According to detailed balance with unit sticking on r2SCAN+rVV10//rev-vdW-DF2, CH3F on the (111) surface of iridium (remark: the same calculation in rev-vdW-DF2 missed its lab check on binding energies) has a log10 of the desorption rate constant in s⁻¹ (200 °C) of 11.0, a log10 of the desorption rate constant in s⁻¹ (300 °C) of 11.5 and a log10 of the desorption rate constant in s⁻¹ (400 °C) of 11.8. According to detailed balance with unit sticking on RPBE//rev-vdW-DF2, PF3 on Al/Co-terminated CoAl(110) (remark: the same calculation in rev-vdW-DF2 missed its lab check on binding energies) has a log10 of the desorption rate constant in s⁻¹ (200 °C) of 3.3, a log10 of the desorption rate constant in s⁻¹ (300 °C) of 5.6 and a log10 of the desorption rate constant in s⁻¹ (400 °C) of 7.1. At the detailed balance with unit sticking on rev-vdW-DF2 level, TiCl4* on Si-terminated C54-TiSi2(111) (remark: this method missed its lab check on binding energies) shows a log10 of the desorption rate constant in s⁻¹ (200 °C) of 8.8, a log10 of the desorption rate constant in s⁻¹ (300 °C) of 10.0 and a log10 of the desorption rate constant in s⁻¹ (400 °C) of 10.9. According to detailed balance with unit sticking on r2SCAN+rVV10//rev-vdW-DF2, CO2 on the (211) surface of rhodium (remark: the same calculation in rev-vdW-DF2 missed its lab check on binding energies; the slab's lower magnetic state isn't used) has a log10 of the desorption rate constant in s⁻¹ (200 °C) of 5.5, a log10 of the desorption rate constant in s⁻¹ (300 °C) of 7.4 and a log10 of the desorption rate constant in s⁻¹ (400 °C) of 8.7. According to detailed balance with unit sticking on RPBE//rev-vdW-DF2, MoOBr on the (111) surface of molybdenum (remark: the same calculation in rev-vdW-DF2 missed its lab check on binding energies) has a log10 of the desorption rate constant in s⁻¹ (200 °C) of -40.0, a log10 of the desorption rate constant in s⁻¹ (300 °C) of -29.7 and a log10 of the desorption rate constant in s⁻¹ (400 °C) of -22.6. At the detailed balance with unit sticking on RPBE//rev-vdW-DF2 level, RuO3 adsorbed on Ru(10-11) (remark: the same calculation in rev-vdW-DF2 missed its lab check on binding energies) shows a log10 of the desorption rate constant in s⁻¹ (200 °C) of -23.1, a log10 of the desorption rate constant in s⁻¹ (300 °C) of -15.8 and a log10 of the desorption rate constant in s⁻¹ (400 °C) of -10.8. At the detailed balance with unit sticking on rev-vdW-DF2 level, Al(C2H5)I2 on the γ-TiAl(110) surface terminated by Al (remark: this method missed its lab check on binding energies; some starts fell apart, so it may be short-lived) shows a log10 of the desorption rate constant in s⁻¹ (200 °C) of -2.4, a log10 of the desorption rate constant in s⁻¹ (300 °C) of 1.1 and a log10 of the desorption rate constant in s⁻¹ (400 °C) of 3.5. At the detailed balance with unit sticking on r2SCAN+rVV10//rev-vdW-DF2 level, Hdmap adsorbed on Al/Ni-terminated NiAl(110) (Hdmap: 1-dimethylamino-2-propanol) (remark: the same calculation in rev-vdW-DF2 missed its lab check on binding energies) shows a log10 of the desorption rate constant in s⁻¹ (200 °C) of 5.3, a log10 of the desorption rate constant in s⁻¹ (300 °C) of 7.4 and a log10 of the desorption rate constant in s⁻¹ (400 °C) of 8.8. According to detailed balance with unit sticking on r2SCAN+rVV10//rev-vdW-DF2, SiFI3 adsorbed on Si-terminated tetragonal WSi2(112) (remark: the same calculation in rev-vdW-DF2 missed its lab check on binding energies) has a log10 of the desorption rate constant in s⁻¹ (200 °C) of 9.8, a log10 of the desorption rate constant in s⁻¹ (300 °C) of 11.0 and a log10 of the desorption rate constant in s⁻¹ (400 °C) of 11.8. According to detailed balance with unit sticking on optB88-vdW//rev-vdW-DF2, CH3NCH2 adsorbed on Si-terminated tetragonal MoSi2(112) (remark: the same calculation in rev-vdW-DF2 missed its lab check on binding energies) has a log10 of the desorption rate constant in s⁻¹ (200 °C) of 1.0, a log10 of the desorption rate constant in s⁻¹ (300 °C) of 3.9 and a log10 of the desorption rate constant in s⁻¹ (400 °C) of 5.9. According to detailed balance with unit sticking on rev-vdW-DF2, Al(CH3)ClF on Al/Rh-terminated RhAl(110) (remark: this method missed its lab check on binding energies; some starts fell apart, so it may be short-lived) has a log10 of the desorption rate constant in s⁻¹ (200 °C) of -1.8, a log10 of the desorption rate constant in s⁻¹ (300 °C) of 1.6 and a log10 of the desorption rate constant in s⁻¹ (400 °C) of 3.9. According to detailed balance with unit sticking on RPBE//rev-vdW-DF2, Al(CH3CH(CH2)CH3)I2 adsorbed on Al-terminated θ-CuAl2(001) (remark: the same calculation in rev-vdW-DF2 missed its lab check on binding energies) has a log10 of the desorption rate constant in s⁻¹ (200 °C) of 8.7, a log10 of the desorption rate constant in s⁻¹ (300 °C) of 10.3 and a log10 of the desorption rate constant in s⁻¹ (400 °C) of 11.4.